(0001) trigonal MnSe2O7 surface in P-3 by r²SCAN+U+rVV10 (remark: edges about 3.5 eV higher on a face of like energy) -> depth of the valence band maximum below the vacuum level in semilocal DFT 9.51 eV, semilocal EA 7.86 eV
(010) orthorhombic InO2H surface in Pmn21 by r²SCAN+rVV10 (remark: about 1.2 eV more on a face of like energy) -> depth of the valence band maximum below the vacuum level in semilocal DFT 5.56 eV, semilocal EA 2.88 eV
(2-1-16) rhombohedral PbF3 surface in R-3, atoms: as cut by r²SCAN+rVV10 -> depth of the valence band maximum below the vacuum level in semilocal DFT 9.43 eV, semilocal EA 6.47 eV
(11-3) monoclinic ZrHf2O6 surface in P21/c, against: InP by r²SCAN -> depth of the valence band maximum below the vacuum level in semilocal DFT 7.18 eV, semilocal EA 2.82 eV
Lu2YScC3 in P2221, (100) surface by r²SCAN+rVV10 -> depth of the valence band maximum below the vacuum level in semilocal DFT 3.26 eV, semilocal EA 2.57 eV
LuAlS3 in P-3m1, (0001) surface by r²SCAN+rVV10 -> depth of the valence band maximum below the vacuum level in semilocal DFT 5.05 eV, semilocal EA 3.22 eV
(001) triclinic MoSnO4F2 surface in P-1 by r²SCAN+rVV10 -> depth of the valence band maximum below the vacuum level in semilocal DFT 9.77 eV, semilocal EA 6.21 eV
(010) orthorhombic Ga2TlLi3O6 surface in Pmc21 by r²SCAN+rVV10 -> depth of the valence band maximum below the vacuum level in semilocal DFT 6.27 eV, semilocal EA 4.94 eV
Bi3O4(NO3)2 in P2, (001) surface by r²SCAN+rVV10 -> depth of the valence band maximum below the vacuum level in semilocal DFT 8.01 eV, semilocal EA 7.28 eV
(0001) trigonal Ta2Zn4O9 surface in P-3c1, against: CdTe by r²SCAN+rVV10 -> depth of the valence band maximum below the vacuum level in semilocal DFT 6.24 eV, semilocal EA 2.74 eV
(010) AlYO3 perovskite surface by r²SCAN (remark: about 0.3 eV less on a face of like energy) -> depth of the valence band maximum below the vacuum level in semilocal DFT 7.05 eV, semilocal EA 0.80 eV
(100) Al2ZnO4 spinel surface by r²SCAN+rVV10 -> depth of the valence band maximum below the vacuum level in semilocal DFT 6.56 eV, semilocal EA 1.79 eV
(001) triclinic Ca3As2S6 surface in P-1, against: CdTe by r²SCAN+rVV10 -> depth of the valence band maximum below the vacuum level in semilocal DFT 5.80 eV, semilocal EA 3.53 eV
(001) monoclinic H12O3Cd3Cl4I6F2 surface in Cm by r²SCAN+rVV10 (remark: from the mean of two unlike faces) -> depth of the valence band maximum below the vacuum level in semilocal DFT 6.38 eV, semilocal EA 3.76 eV
(0001) rhombohedral Ba2PF surface in R-3m by r²SCAN+rVV10 -> depth of the valence band maximum below the vacuum level in semilocal DFT 2.54 eV, semilocal EA 1.27 eV
(001) monoclinic Cr4Bi2O15 surface in C2 by r²SCAN+rVV10 -> depth of the valence band maximum below the vacuum level in semilocal DFT 9.02 eV, semilocal EA 6.93 eV
(0001) trigonal Bi2BaTe2O12 surface in P-3 by r²SCAN+rVV10 -> depth of the valence band maximum below the vacuum level in semilocal DFT 9.25 eV, semilocal EA 7.40 eV
(101) orthorhombic AuZnF7 surface in Imma by r²SCAN+rVV10 (remark: from the mean of two faces 0.5 eV apart; a learned potential puts a cut that couldn't be used 0.09 J/m² lower) -> depth of the valence band maximum below the vacuum level in semilocal DFT 9.91 eV, semilocal EA 8.26 eV
(010) monoclinic VNbO2F6 surface in Cm by r²SCAN+rVV10 -> depth of the valence band maximum below the vacuum level in semilocal DFT 9.96 eV, semilocal EA 7.06 eV
V2W3O14 in Cm, (001) surface by r²SCAN+rVV10 -> depth of the valence band maximum below the vacuum level in semilocal DFT 8.99 eV, semilocal EA 7.15 eV
(0001) rhombohedral K2BiBO6C surface in R-3m, against: Si by r²SCAN+rVV10 -> depth of the valence band maximum below the vacuum level in semilocal DFT 4.14 eV, semilocal EA 0.53 eV
(110) tetragonal CdCaGe2N4 surface in I-4, against: water by r²SCAN+rVV10 (remark: from the mean of two faces 1.3 eV apart) -> depth of the valence band maximum below the vacuum level in semilocal DFT 5.41 eV, semilocal EA 3.51 eV
(0001) trigonal HfCrMnO7 surface in P-3 by r²SCAN+U+rVV10 -> depth of the valence band maximum below the vacuum level in semilocal DFT 9.17 eV, semilocal EA 6.58 eV
(100) orthorhombic NbOF3 surface in Cmcm by r²SCAN+rVV10 -> depth of the valence band maximum below the vacuum level in semilocal DFT 9.97 eV, semilocal EA 6.92 eV